Calculated properties

formula; symmetry; system; method; result; measured
CuScS2; P3m1; -; r2SCAN; "phonon thermal conductivity κ_ph in the direction where it is highest, from the Boltzmann equation with r2SCAN at 300 K 4.83 W/m-K; relative increase in r²SCAN κ_lat at T = 300 K on removing phonon-isotope scattering 0.37 %"; -
silver cadmium aluminum telluride AgCdAlTe3; #122; temperature: 300; r²SCAN+rVV10; "phonon thermal conductivity κ_ph in the direction where it is highest, from the Boltzmann equation with r2SCAN at 300 K 1.68 W/m-K; isotropic average of the lattice thermal conductivity tensor at 300 K without isotopic disorder (phonon Boltzmann equation, r2SCAN meta-GGA) 1.59 W/m-K; relative weight of four-phonon processes in the scattering of heat-conducting phonons at 300 K (r2SCAN Boltzmann transport) 22.5 %; r2SCAN BTE mean free path Λ_50 at 50% thermal conductivity accumulation at 300 K 115.0 nm; lattice thermal conductivity along the a axis at 300 K from the Boltzmann transport equation with r2SCAN 1.68 W/m-K; r2SCAN lattice thermal conductivity κ_L in the b direction at 300 K from the phonon Boltzmann equation 1.68 W/m-K"; -
Cu3NbTe2S2; Cmm2; -; r²SCAN+rVV10; phonon thermal conductivity κ_ph in the direction where it is highest, from the Boltzmann equation with r2SCAN at 300 K 6.53 W/m-K; -
potassium lithium zinc sulfide KLiZnS2; #119; -; r²SCAN+rVV10; "phonon thermal conductivity κ_ph in the direction where it is highest, from the Boltzmann equation with r2SCAN at 300 K 4.31 W/m-K; fraction of lattice thermal conductivity κ_L retained in 50 nm grains at 300 K in r2SCAN with van der Waals interactions 64.7 %"; -
magnesium carbodiimide (MgCN2); #166; -; r2SCAN; phonon thermal conductivity κ_ph in the direction where it is highest, from the Boltzmann equation with r2SCAN at 300 K 28.91 W/m-K; -
Cd4ZnSe5; R3m; -; r²SCAN+rVV10; "phonon thermal conductivity κ_ph in the direction where it is highest, from the Boltzmann equation with r2SCAN at 300 K 4.10 W/m-K; isotope effect P = κ_pure/κ_nat − 1 on the lattice thermal conductivity at 300 K in vdW-corrected r2SCAN 1.5 %"; -
Ga2SbAs; I-42d; -; r²SCAN+rVV10; phonon thermal conductivity κ_ph in the direction where it is highest, from the Boltzmann equation with r2SCAN at 300 K 22.67 W/m-K; -
cadmium(II) telluride (CdTe); -; temperature: 300; r²SCAN+rVV10; "phonon thermal conductivity κ_ph in the direction where it is highest, from the Boltzmann equation with r2SCAN at 300 K 5.49 W/m-K; isotropic average of the lattice thermal conductivity tensor at 300 K without isotopic disorder (phonon Boltzmann equation, r2SCAN meta-GGA) 5.62 W/m-K; relative weight of four-phonon processes in the scattering of heat-conducting phonons at 300 K (r2SCAN Boltzmann transport) 35.7 %; r2SCAN BTE mean free path Λ_50 at 50% thermal conductivity accumulation at 300 K 152.9 nm; lattice thermal conductivity along the a axis at 300 K from the Boltzmann transport equation with r2SCAN 5.49 W/m-K; r2SCAN lattice thermal conductivity κ_L in the b direction at 300 K from the phonon Boltzmann equation 5.49 W/m-K"; thermal conductivity = 5.85 W/(m K) (sphalerite, 300 K)
AgCdGaTe3; I-42d; temperature: 300; r2SCAN; "phonon thermal conductivity κ_ph in the direction where it is highest, from the Boltzmann equation with r2SCAN at 300 K 1.79 W/m-K; isotropic average of the lattice thermal conductivity tensor at 300 K without isotopic disorder (phonon Boltzmann equation, r2SCAN meta-GGA) 1.75 W/m-K; relative weight of four-phonon processes in the scattering of heat-conducting phonons at 300 K (r2SCAN Boltzmann transport) 20.2 %; r2SCAN BTE mean free path Λ_50 at 50% thermal conductivity accumulation at 300 K 106.7 nm; lattice thermal conductivity along the a axis at 300 K from the Boltzmann transport equation with r2SCAN 1.79 W/m-K; r2SCAN lattice thermal conductivity κ_L in the b direction at 300 K from the phonon Boltzmann equation 1.79 W/m-K"; -
praseodymium scandium oxide Pr3ScO6; #148; -; r2SCAN; phonon thermal conductivity κ_ph in the direction where it is highest, from the Boltzmann equation with r2SCAN at 300 K 7.79 W/m-K; -
CdGaPS; #160; -; r2SCAN; "phonon thermal conductivity κ_ph in the direction where it is highest, from the Boltzmann equation with r2SCAN at 300 K 20.57 W/m-K; relative increase in r²SCAN κ_lat at T = 300 K on removing phonon-isotope scattering 5.49 %"; -
Zn4SeS3; #25; temperature: 300; r²SCAN+rVV10; "phonon thermal conductivity κ_ph in the direction where it is highest, from the Boltzmann equation with r2SCAN at 300 K 21.66 W/m-K; isotropic average of the lattice thermal conductivity tensor at 300 K without isotopic disorder (phonon Boltzmann equation, r2SCAN meta-GGA) 22.09 W/m-K; relative weight of four-phonon processes in the scattering of heat-conducting phonons at 300 K (r2SCAN Boltzmann transport) 15.0 %; r2SCAN BTE mean free path Λ_50 at 50% thermal conductivity accumulation at 300 K 251.9 nm; lattice thermal conductivity along the a axis at 300 K from the Boltzmann transport equation with r2SCAN 21.66 W/m-K; r2SCAN lattice thermal conductivity κ_L in the b direction at 300 K from the phonon Boltzmann equation 20.25 W/m-K"; -